zincblende BSb, neutral Sb vacancy (VSb), 32-site supercell, μ_B at the B-rich limit | PBE+D3(BJ) (remark: doubtful: it includes the strain energy of another functional's geometry) | defect formation enthalpy ΔHf: 6.5 eV
RuFe in Pm-3m | vdW-DF-cx | calculated band-gap energy: 0.0 eV